Simulation summary

GLLB-SC run on ordered Hf0.5Zr0.5O2 [Pmmn, #59] finished: theoretical E_g = 7.35 eV
SCAN run on MoSe2, 2D sheet finished: theoretical E_g = 1.52 eV